Simulation summary

[PET-MAD] hexagonal Al1 B2 Ti2 (P6̄m2, #187), temperature: 1200: mean linear thermal expansion from 300 K to 1200 K in dynamics under a universal potential = 10.9 10⁻⁶/K, largest less least expansion among the cell's axes, from 300 K to 1200 K, in dynamics under a universal potential = 2.4 10⁻⁶/K